Simulation summary

We ran rVV10 on ScB3N4 (Imm2) (P = 3 GPa) and found that its lattice constant a is 2.662 Å, its unit-cell edge length b is 11.18 Å, its length of lattice vector c is 5.137 Å, its crystallographic density Dx is 2.898 g/cm³, its ⟨dNN⟩ is 1.525 Å and its mean Sc-site bond distance (CN = 3) is 1.859 Å. We ran DFT (PBEsol) on Co6Pd (C2/m) and found that its lattice constant a is 7.910 Å, its unit-cell edge length b is 3.533 Å, its length of lattice vector c is 5.591 Å, its crystallographic density Dx is 9.873 g/cm³, its ⟨dNN⟩ is 2.416 Å and its conventional unit-cell parameter β is 97.99 °. When SrPbZr2O6 (Pmm2) (+0.5% uniaxial strain along [010]) is calculated with DFT (PBEsol), the lattice constant a is 4.110 Å, the unit-cell edge length b is 8.301 Å, the length of lattice vector c is 4.206 Å, the crystallographic density Dx is 6.633 g/cm³, the ⟨dNN⟩ is 2.148 Å and the shortest O–neighbor distance in the first coordination shell is 1.993 Å. We ran DFT (PBE) on InAuS3 (C2/c) and found that its hole effective mass (harmonic mean over directions) is 1.917 m_e. When Al3AsBi2 (P3m1) is calculated with DFT (PBEsol), the stiffness matrix element C44 is 22.77 GPa, the isotropic Poisson ratio (VRH) is 0.283, the isotropic aggregate VP is 3.884 km/s, the aggregate shear-wave velocity VS is 2.136 km/s and the θD from the mean sound velocity is 231.3 K. When anhydrite (CaSO4) (Cmcm) (+0.8% [100] uniaxial strain) is calculated with HSE06@PBE, the calculated lowest direct band-gap energy E_dir is 8.603 eV. When ordered Ga0.5Al0.5N (P3m1) is calculated with DFT (PBEsol), the calculated electronic band gap is 2.81 eV. We ran DFT-LDA on TaWMo (Fmm2) ((001) in-plane biaxial strain of -0.8%) and found that its longest W bond length in the first coordination shell is 2.771 Å and its lattice strain perpendicular to the (001) planes is 0.775 %. When CoNiIn2 (P4/mmm) is calculated with DFT (PBEsol), the lowest optical phonon frequency at Γ (imaginary shown as negative) is 114.0 cm-1. When HfRuCrN3 (I4mm) is calculated with DFT (PBEsol), the formation energy from the elements is -0.68 eV per atom. We ran PBEsol+SOC on Mg4As2Se (P-6m2) and found that its formation energy from the elements is -0.58 eV per atom. When Si2CGe (R3m) (+1% [0001] uniaxial strain) is calculated with DFT (PBEsol), the calculated electronic band gap is 0.00 eV.